Relaxed structures from a DFT study of Cu(CF3C(O)CC(CF3)O)(vtms) adsorbed on Al/Cu-terminated θ-CuAl2(101)

They can include metastable forms and reference structures, such as a clean host or a free molecule. Learned potentials proposed many of the starting structures, and made any amorphous part.

A slab (Al64C10Cu33F6H12O2Si), relaxed in rev-vdW-DF2 with the first 40 atoms held:
128
Lattice="14.366 0 0 -5.9777 13.0633 0 0 0 25" pbc="T T F"
Al 4.841 0.175 6
Al 9.481 1.808 6
Al -0.245 3.441 6
Al 4.395 5.074 6
Al 9.035 6.707 6
Al -0.691 8.339 6
Al 3.949 9.972 6
Al 8.589 11.605 6
Cu 0.677 1.055 6.348
Cu 5.317 2.688 6.348
Cu 9.958 4.321 6.348
Cu 0.232 5.954 6.348
Cu 4.872 7.587 6.348
Cu 9.512 9.22 6.348
Cu -0.214 10.852 6.348
Cu 4.426 12.485 6.348
Al 12.49 0.901 6.696
Al 2.764 2.534 6.696
Al 7.404 4.167 6.696
Al -2.322 5.8 6.696
Al 2.318 7.433 6.696
Al 6.958 9.066 6.696
Al -2.768 10.699 6.696
Al 1.872 12.332 6.696
Al 7.045 1.556 7.896
Al 11.685 3.189 7.896
Al 1.959 4.822 7.896
Al 6.599 6.455 7.896
Al -3.127 8.088 7.896
Al 1.513 9.721 7.896
Al 6.153 11.353 7.896
Al -3.573 12.986 7.896
Cu 4.492 1.402 8.244
Cu 9.132 3.035 8.244
Cu -0.594 4.668 8.244
Cu 4.046 6.301 8.244
Cu 8.686 7.934 8.244
Cu -1.04 9.567 8.244
Cu 3.6 11.2 8.244
Cu 8.24 12.833 8.244
Al 10.001 0.654 8.594
Al 0.302 2.27 8.603
Al 4.95 3.923 8.594
Al 9.621 5.555 8.577
Al -0.136 7.157 8.621
Al 4.495 8.813 8.579
Al 9.149 10.438 8.585
Al -0.634 12.084 8.592
Al 2.754 2.497 9.705
Al 7.39 4.165 9.698
Al 2.308 7.388 9.747
Al 6.928 9.03 9.733
Al 1.834 12.269 9.716
Al 12.446 0.84 9.755
Al -2.333 5.743 9.775
Al -2.801 10.64 9.82
Cu -1.465 3.353 10.137
Cu 7.857 6.653 10.104
Cu -1.883 8.248 10.15
Cu 2.74 9.899 10.136
Cu 7.363 11.52 10.141
Cu 3.605 0.118 10.207
Cu 8.235 1.767 10.211
Cu 3.217 5.004 10.226
Al 10.351 3.18 10.517
Al 0.639 4.804 10.527
Al 5.289 6.46 10.507
Al 9.959 8.014 10.489
Al 0.196 9.665 10.507
Al 4.81 11.337 10.513
Al -4.91 12.896 10.463
Al 5.625 1.619 10.603
Al 0.192 2.165 11.601
Al 9.057 10.302 11.598
Al -0.656 11.991 11.598
Al 9.945 0.585 11.656
Al 9.531 5.486 11.695
Al -0.14 7.099 11.716
Al 4.434 8.77 11.675
Al 4.865 3.979 11.842
Cu 2.262 3.536 11.945
Cu 7.037 5.327 11.946
Cu 7.413 0.286 11.95
Cu 12.044 1.974 12.029
Cu 1.91 8.516 12.007
Cu 6.529 10.161 12.028
Cu -2.697 6.849 12.051
Cu -3.218 11.727 12.106
Al 7.396 2.937 12.326
Al 7.077 7.814 12.307
Al 2.665 1.103 12.391
Al 12.069 4.463 12.359
Al 2.647 6.225 12.404
Al -2.759 9.321 12.359
Al 1.877 10.995 12.357
Al 6.485 12.652 12.351
Cu 3.787 2.67 13.777
O 6.872 2.644 14.042
O 3.449 6.006 14.005
C -3.672 12.855 13.967
C 5.004 4.184 14.115
H -4.763 12.829 14.091
H -3.26 11.927 14.385
C 4.517 5.418 14.493
C 2.982 1.023 14.637
C 5.915 3.274 14.702
H -0.343 1.516 14.768
H 1.42 4.075 15.007
F 5.353 7.59 15.019
H 3.924 0.675 15.092
C 5.232 6.324 15.499
C 0.066 1.236 15.753
F 6.472 5.888 15.803
H -0.065 0.151 15.88
Si 1.849 1.804 15.988
C 1.777 3.687 15.976
C 5.983 2.942 16.187
H 2.732 4.175 16.212
F 5.863 1.603 16.398
H -0.558 1.736 16.512
F 4.521 6.408 16.649
F 7.175 3.31 16.711
H 1.051 4.007 16.742
F 5.01 3.554 16.9
C 2.473 1.187 17.65
H 2.472 0.087 17.684
H 3.496 1.531 17.855
H 1.824 1.55 18.462

A slab (Al64C10Cu33F6H12O2Si), relaxed in rev-vdW-DF2 with the first 40 atoms held:
128
Lattice="14.366 0 0 -5.9777 13.0633 0 0 0 25" pbc="T T F"
Al 4.841 0.175 6
Al 9.481 1.808 6
Al -0.245 3.441 6
Al 4.395 5.074 6
Al 9.035 6.707 6
Al -0.691 8.339 6
Al 3.949 9.972 6
Al 8.589 11.605 6
Cu 0.677 1.055 6.348
Cu 5.317 2.688 6.348
Cu 9.958 4.321 6.348
Cu 0.232 5.954 6.348
Cu 4.872 7.587 6.348
Cu 9.512 9.22 6.348
Cu -0.214 10.852 6.348
Cu 4.426 12.485 6.348
Al 12.49 0.901 6.696
Al 2.764 2.534 6.696
Al 7.404 4.167 6.696
Al -2.322 5.8 6.696
Al 2.318 7.433 6.696
Al 6.958 9.066 6.696
Al -2.768 10.699 6.696
Al 1.872 12.332 6.696
Al 7.045 1.556 7.896
Al 11.685 3.189 7.896
Al 1.959 4.822 7.896
Al 6.599 6.455 7.896
Al -3.127 8.088 7.896
Al 1.513 9.721 7.896
Al 6.153 11.353 7.896
Al -3.573 12.986 7.896
Cu 4.492 1.402 8.244
Cu 9.132 3.035 8.244
Cu -0.594 4.668 8.244
Cu 4.046 6.301 8.244
Cu 8.686 7.934 8.244
Cu -1.04 9.567 8.244
Cu 3.6 11.2 8.244
Cu 8.24 12.833 8.244
Al 10.025 0.634 8.616
Al 0.333 2.285 8.573
Al 4.923 3.909 8.572
Al 9.572 5.537 8.605
Al -0.143 7.191 8.578
Al 4.537 8.797 8.636
Al 9.139 10.458 8.589
Al -0.587 12.067 8.588
Al 12.491 0.9 9.691
Al 7.364 4.089 9.717
Al -2.344 5.782 9.723
Al 2.747 2.476 9.769
Al 2.296 7.375 9.762
Al 6.984 9.042 9.804
Al -2.797 10.644 9.77
Al 1.844 12.267 9.762
Cu 8.274 1.724 10.146
Cu -1.443 3.384 10.087
Cu 3.172 4.984 10.15
Cu 3.623 0.083 10.153
Cu 7.835 6.618 10.154
Cu -1.925 8.29 10.155
Cu 2.755 9.885 10.155
Cu 7.403 11.546 10.208
Al 5.72 1.49 10.496
Al 10.329 3.263 10.501
Al 0.64 4.799 10.497
Al 5.249 6.373 10.485
Al 0.196 9.691 10.504
Al 4.819 11.36 10.536
Al 9.845 8.147 10.595
Al -4.903 12.929 10.555
Al 0.209 2.231 11.643
Al 4.843 3.795 11.649
Al -0.19 7.12 11.628
Al 4.45 8.72 11.644
Al 9.976 0.64 11.681
Al 9.509 5.519 11.744
Al -0.65 11.998 11.655
Cu 12.016 2.091 11.935
Al 9.038 10.438 11.922
Cu 7.446 0.327 12.032
Cu 2.322 3.611 12.042
Cu 6.958 5.157 11.953
Cu -2.679 6.868 11.996
Cu 1.907 8.501 12.034
Cu 6.475 10.186 12.05
Cu -3.173 11.78 12.056
Al 6.602 12.848 12.244
Al 7.37 2.806 12.337
Al 12.245 4.533 12.275
Al 6.927 7.649 12.262
Al 2.762 1.232 12.352
Al 2.325 6.112 12.364
Al -2.811 9.376 12.388
Al 1.883 11.005 12.35
Cu 9.939 7.511 13.491
C 7.796 10.373 13.745
O 7.475 12.736 13.837
O 7.764 7.971 13.872
H 9.889 3.414 14.213
C 7.943 11.634 14.34
C 7.514 9.187 14.399
H 7.423 5.373 14.818
H -2.747 6.23 15.047
C 10.135 3.463 15.286
F -4.525 12.702 15.29
H 11.222 3.312 15.384
C 10.607 6.506 15.38
F 5.561 8.327 15.417
H -3.164 8.58 15.523
C 10.398 7.843 15.612
C 6.643 9.118 15.642
C 8.792 11.892 15.585
H 9.636 2.611 15.776
C 7.721 5.282 15.874
F 6.189 10.33 16.026
Si 9.571 5.071 16.075
H 9.477 8.201 16.073
F 9.293 10.755 16.117
H 7.22 4.391 16.287
H 7.34 6.16 16.413
F 8.065 12.513 16.542
F 7.298 8.58 16.712
C 10.006 5.041 17.907
H 11.089 4.927 18.064
H 9.501 4.201 18.407
H 9.688 5.973 18.399

A slab (Al64C10Cu33F6H12O2Si), relaxed in rev-vdW-DF2 with the first 40 atoms held:
128
Lattice="14.366 0 0 -5.9777 13.0633 0 0 0 25" pbc="T T F"
Al 4.841 0.175 6
Al 9.481 1.808 6
Al -0.245 3.441 6
Al 4.395 5.074 6
Al 9.035 6.707 6
Al -0.691 8.339 6
Al 3.949 9.972 6
Al 8.589 11.605 6
Cu 0.677 1.055 6.348
Cu 5.317 2.688 6.348
Cu 9.958 4.321 6.348
Cu 0.232 5.954 6.348
Cu 4.872 7.587 6.348
Cu 9.512 9.22 6.348
Cu -0.214 10.852 6.348
Cu 4.426 12.485 6.348
Al 12.49 0.901 6.696
Al 2.764 2.534 6.696
Al 7.404 4.167 6.696
Al -2.322 5.8 6.696
Al 2.318 7.433 6.696
Al 6.958 9.066 6.696
Al -2.768 10.699 6.696
Al 1.872 12.332 6.696
Al 7.045 1.556 7.896
Al 11.685 3.189 7.896
Al 1.959 4.822 7.896
Al 6.599 6.455 7.896
Al -3.127 8.088 7.896
Al 1.513 9.721 7.896
Al 6.153 11.353 7.896
Al -3.573 12.986 7.896
Cu 4.492 1.402 8.244
Cu 9.132 3.035 8.244
Cu -0.594 4.668 8.244
Cu 4.046 6.301 8.244
Cu 8.686 7.934 8.244
Cu -1.04 9.567 8.244
Cu 3.6 11.2 8.244
Cu 8.24 12.833 8.244
Al 10.037 0.64 8.594
Al 0.323 2.294 8.577
Al 4.955 3.904 8.6
Al 9.566 5.545 8.583
Al -0.156 7.179 8.577
Al 4.472 8.819 8.572
Al 9.14 10.458 8.559
Al -0.584 12.072 8.597
Al 12.473 0.894 9.719
Al 2.281 7.367 9.709
Al 6.923 8.974 9.716
Al -2.787 10.659 9.734
Al 1.836 12.296 9.73
Al 2.749 2.482 9.761
Al 7.377 4.12 9.804
Al -2.35 5.741 9.757
Cu 3.667 0.107 10.143
Cu 8.289 1.732 10.146
Cu 3.192 4.988 10.148
Cu -1.92 8.251 10.124
Cu -1.448 3.357 10.155
Cu 7.803 6.624 10.177
Cu 2.74 9.911 10.218
Cu 7.405 11.604 10.21
Al 5.758 1.518 10.516
Al 10.363 3.185 10.511
Al 0.637 4.752 10.495
Al 9.902 8.029 10.527
Al 0.139 9.762 10.51
Al 4.896 11.27 10.463
Al -4.852 13.018 10.504
Al 5.245 6.449 10.588
Al 9.251 10.439 11.469
Al 10.008 0.612 11.636
Al 0.227 2.201 11.72
Al 4.89 3.831 11.654
Al 9.487 5.482 11.698
Al -0.315 7.044 11.656
Al 4.204 8.62 11.728
Al -0.548 12.037 11.715
Cu 1.687 8.45 11.907
Cu 6.788 10.02 11.875
Cu 7.502 0.333 12.041
Cu 12.078 1.997 12.038
Cu 2.347 3.602 12.036
Cu -2.785 6.88 12.035
Cu -3.079 11.798 12.027
Cu 6.978 5.252 12.091
Al 2.835 1.238 12.349
Al 2.228 6.093 12.32
Al -2.66 9.398 12.332
Al 7.438 2.85 12.367
Al 12.05 4.498 12.364
Al 2.641 11.235 12.358
Al 6.578 12.715 12.409
Al 6.637 7.608 12.7
C 5.886 9.362 13.646
C 4.396 9.395 13.654
O 3.721 10.684 13.722
C 6.744 10.457 13.896
O 6.331 11.805 14.012
F 8.571 9.024 14.495
F 8.947 11.186 14.504
C 7.996 10.239 14.718
Cu 4.483 12.255 14.665
H 8.713 1.004 14.812
F 4.315 7.296 14.802
C 3.885 8.588 14.834
F 2.528 8.556 14.897
H 11.053 1.607 15.23
H 0.368 12.152 15.184
H 1.404 10.731 15.476
C 9.235 0.464 15.62
C 10.576 0.81 15.812
F 4.304 9.105 16.033
F 7.693 10.297 16.043
C 0.903 11.582 15.961
H 11.117 0.501 16.714
H 0.151 11.177 16.657
Si 2.118 12.685 16.871
H 6.588 1.611 16.995
H 3.72 10.919 17.639
C 7.159 1.013 17.723
C 3.141 11.723 18.116
H 7.844 1.692 18.253
H 6.445 0.609 18.457
H 3.843 12.378 18.654
H 2.485 11.258 18.867

A slab (Al64C10Cu33F6H12O2Si), relaxed in rev-vdW-DF2 with the first 40 atoms held:
128
Lattice="14.366 0 0 -5.9777 13.0633 0 0 0 25" pbc="T T F"
Al 4.841 0.175 6
Al 9.481 1.808 6
Al -0.245 3.441 6
Al 4.395 5.074 6
Al 9.035 6.707 6
Al -0.691 8.339 6
Al 3.949 9.972 6
Al 8.589 11.605 6
Cu 0.677 1.055 6.348
Cu 5.317 2.688 6.348
Cu 9.958 4.321 6.348
Cu 0.232 5.954 6.348
Cu 4.872 7.587 6.348
Cu 9.512 9.22 6.348
Cu -0.214 10.852 6.348
Cu 4.426 12.485 6.348
Al 12.49 0.901 6.696
Al 2.764 2.534 6.696
Al 7.404 4.167 6.696
Al -2.322 5.8 6.696
Al 2.318 7.433 6.696
Al 6.958 9.066 6.696
Al -2.768 10.699 6.696
Al 1.872 12.332 6.696
Al 7.045 1.556 7.896
Al 11.685 3.189 7.896
Al 1.959 4.822 7.896
Al 6.599 6.455 7.896
Al -3.127 8.088 7.896
Al 1.513 9.721 7.896
Al 6.153 11.353 7.896
Al -3.573 12.986 7.896
Cu 4.492 1.402 8.244
Cu 9.132 3.035 8.244
Cu -0.594 4.668 8.244
Cu 4.046 6.301 8.244
Cu 8.686 7.934 8.244
Cu -1.04 9.567 8.244
Cu 3.6 11.2 8.244
Cu 8.24 12.833 8.244
Al 10.045 0.652 8.578
Al 0.299 2.271 8.605
Al 4.962 3.914 8.594
Al 9.579 5.54 8.582
Al -0.143 7.165 8.59
Al 4.488 8.822 8.578
Al 9.164 10.441 8.595
Al -0.591 12.085 8.607
Al 2.744 2.531 9.697
Al 2.303 7.389 9.747
Al 6.929 9.008 9.748
Al 1.872 12.316 9.732
Al 12.462 0.85 9.761
Al 7.393 4.122 9.773
Al -2.35 5.72 9.754
Al -2.785 10.633 9.829
Cu 8.285 1.748 10.132
Cu -1.442 3.346 10.149
Cu 3.194 5.017 10.124
Cu -1.908 8.244 10.149
Cu 7.37 11.538 10.14
Cu 3.618 0.115 10.211
Cu 7.822 6.619 10.15
Cu 2.734 9.921 10.184
Al 5.721 1.599 10.489
Al 10.371 3.155 10.506
Al 0.637 4.803 10.476
Al 5.275 6.412 10.517
Al 9.928 7.999 10.509
Al 0.18 9.663 10.496
Al 4.807 11.348 10.526
Al -4.872 12.954 10.572
Al 9.085 10.345 11.488
Al -0.225 7.095 11.626
Al 4.462 8.744 11.588
Al -0.588 12.092 11.555
Al 9.954 0.597 11.682
Al 0.277 2.216 11.675
Al 4.835 3.874 11.715
Al 9.497 5.452 11.682
Cu 7.446 0.41 11.995
Cu 12.084 1.976 12.035
Cu 2.314 3.656 11.974
Cu 6.972 5.25 12.047
Cu -2.742 6.823 11.999
Cu 1.898 8.475 12.011
Cu 6.545 10.144 12.01
Cu -3.133 11.686 12.097
Al 3.02 1.383 12.295
Al 2.321 6.092 12.341
Al 1.822 11.091 12.338
Al 6.512 12.652 12.348
Al 7.412 2.875 12.372
Al 12.05 4.462 12.36
Al 6.96 7.753 12.361
Al -2.986 9.194 12.657
Cu -1.234 10.879 13.64
O 3.394 1.043 14.022
H 1.831 8.934 13.99
C 1.677 10.04 14.066
C -3.113 11.783 14.192
O -3.834 9.518 14.306
H 0.323 7.016 14.609
H 2.557 10.374 14.649
C 0.34 10.361 14.733
C -3.9 10.757 14.712
C -2.775 13.023 14.727
H -1.409 7.4 14.777
F 8.138 10.524 15.086
H 0.434 11.347 15.238
C -0.446 7.375 15.312
C 9.279 10.998 15.653
F -5.286 12.308 15.916
H -0.532 6.619 16.11
Si -0.013 9.046 16.067
C 3.571 0.203 16.191
F 4.912 0.418 16.308
H 2.398 8.413 16.454
F 2.944 1.3 16.665
H -2.362 9.586 16.789
F 9.443 10.351 16.826
F -2.721 12.229 16.989
C 1.578 8.822 17.063
C -1.377 9.504 17.268
H 1.921 9.776 17.492
H -1.17 10.446 17.794
H 1.404 8.124 17.897
H -1.449 8.709 18.027
